First-principles data

Crystal	Space group	System	Functional	Surface energy [J/m2]
Ca4Sb2S	I-42d	(100) surface, another cut	r2SCAN+rVV10	0.68